Simulation summary

[rev-vdW-DF2] NiIr5 (Cmmm, orthorhombic), biaxial ε_∥ = +2%, (001) plane: D(E) averaged from about 0.2 eV below to about 0.2 eV above E_F = 1.296 states/eV per atom
[LDA] SrTl2As2 (R-3m): D(E) averaged from about 0.2 eV below to about 0.2 eV above E_F = 0.072 states/eV per atom
[GFN1-xTB (tight binding)] MoSi4C5 (R3m), +0.5% biaxial strain in the (0001) plane: D(E) averaged from about 0.2 eV below to about 0.2 eV above E_F = 0.160 states/eV per atom
[LDA] CdSe2 (Fm-3m, cubic): D(E) averaged from about 0.2 eV below to about 0.2 eV above E_F = 0.740 states/eV per atom, average Fermi velocity = 7.118 10⁵ m/s
[r²SCAN+D3(BJ)] Ti3Se4Te2 (P3m1), at 3 GPa: D(E) averaged from about 0.2 eV below to about 0.2 eV above E_F = 0.482 states/eV per atom
[r²SCAN] Ba2Li6In (P-3m1, trigonal), uniaxial [0001] strain of +1.5% (remark: doubtful: the k-mesh, or the interpolation on it, may be too coarse): D(E) averaged from about 0.2 eV below to about 0.2 eV above E_F = 0.517 states/eV per atom
[HSE06] IrNi5 (P-62m, hexagonal), biaxial ε_∥ = +0.75%, (0001) plane: D(E) averaged from about 0.2 eV below to about 0.2 eV above E_F = 0.350 states/eV per atom, spin polarization around the Fermi energy = -41.87 %, maximum local spin moment = 0.995 μ_B
[HSE06] CoPt2Cu (P4/mmm, tetragonal): D(E) averaged from about 0.2 eV below to about 0.2 eV above E_F = 0.332 states/eV per atom, spin polarization around the Fermi energy = -27.09 %, maximum local spin moment = 2.394 μ_B